Computed values

Q: What does DFT-r2SCAN give for F on O's site next to P on Si's site in ZrSiO4 (I41/amd) (charge 0, atom: P with 3 O at 1.57 to 1.59 Å and 1 Si at 2.34 Å, part of the defect)?
A: The ground-state partial charge on phosphorus from Bader analysis is 2.30 e.

Task: estimate the DFT-r2SCAN result for an P atom dissolved interstitially in amorphous TiB2 (starting positions at the largest voids, after relaxation, mean over sites) (remark: a learned potential made the glass).
Answer: QB(P) at the TS of the lowest-Ea hop -0.92 e, Bader volume of P at the saddle point of the lowest-barrier hop 16.8 Å³, P magmom at the transition state of the easiest hop 0 μ_B and nearest-neighbor distance of P at the saddle point of the lowest-barrier hop 1.97 Å

Task: estimate the DFT-r2SCAN result for one P atom captured by the Zr monovacancy in ZrSi2 (Cmcm) (P coordination: 2 Si + 5 Zr, one Si relocated (Si site → Zr site)).
Answer: q_Bader(P) -1.50 e and V_Bader(P) 20.4 Å³

Q: What does DFT-r2SCAN give for P substituting for Si next to a H interstitial defect in hafnon (HfSiO4) (charge -2, atom: P with 3 O at 1.57 to 1.60 Å and 1 Si at 2.30 Å, part of the defect)?
A: The ground-state partial charge on phosphorus from Bader analysis is 2.28 e.